First-principles data

- a-InGaZnO4, Zn atom (bonded to 3 O and 1 H; to 4 O without the defect; 1.87 Å from the defect) at an O vacancy holding one H (charge -1; as H on metal; the missing O was bonded to 1 In, 1 Ga and 2 Zn; nearest metals Ga at 1.7 Å, Zn at 2.0 Å, Zn at 2.4 Å, In at 3.1 Å and Ga at 3.2 Å): HSE06 on r2SCAN geometries (remark: such values missed their lab check; a learned potential made the glass; it may ionize in a larger cell; metals trap two of the electrons, and in HSE06 such forms are almost never as stable as charge +1; the sign means little, as η is near 1) ⁶⁷Zn NMR quadrupolar coupling parameter C_Q 8.4 MHz